Calculated properties

Formula  Space group  Method  ΔH$_f$ [eV/atom]
Gd$_2$Ag$_2$Cd  #127  r2SCAN  -0.28
Sr2Pt2In  C2/c  r2SCAN  -0.92
LaFe$_4$Co$_8$  #139  r2SCAN  -0.04
Hf$_2$Mo$_3$Re  #194  r2SCAN  -0.24